Within r2SCAN with HSE06 band edges, a nitrogen-on-sulfur substitution (N_S) in CuScHfS4 in #74 (8h position, fractional coordinates 0, 0.01, 0.25, optimal growth conditions for forming this defect) is found to have a defect formation energy E^f for a mid-gap Fermi level of 1.37 eV.